Formula  Space group  System  Theory  Remark  Result
HfMoN  No. 129  selenium atom occupying a nitrogen lattice site (Se_N), 1 in 8  DFT (PBEsol)  -  density of states N(E) averaged over approximately E_F ± 0.4 eV 0.394 states/eV per atom
KAg2PSe4  No. 121  -  DFT-LDA  doubtful: the result may have an error that comes from the set-up or the analysis  calculated widest gap in the density of states around E_F 0.245 eV
Co2As  No. 189  phosphorus atom occupying an arsenic lattice site (P_As) (site 1 of 2), 1 in 9  mBEEF  doubtful: it includes the strain energy of another functional's geometry  substitution energy E_sub -0.96 eV
V2SnO6  No. 162  -  r2SCAN meta-GGA  -  lattice parameter a 4.886 Å; cell length c 4.519 Å; density ρ 5.627 g/cc; mean distance to the closest neighbouring atom 1.935 Å; minimum interatomic distance 1.917 Å